Task: estimate the scalar-relativistic r²SCAN result for a pair of neutral Al and Zr atoms in vacuum (lowest electronic state found, spin-unrestricted).
Answer: ⟨S^2⟩ at 0.5 Å separation 3.76, ⟨S^2⟩ at 0.6 Å separation 0.76, ⟨S^2⟩ at 0.7 Å separation 0.76, ⟨S^2⟩ at 0.8 Å separation 0.76, ⟨S^2⟩ at 0.9 Å separation 3.79 and ⟨S^2⟩ at 1 Å separation 3.86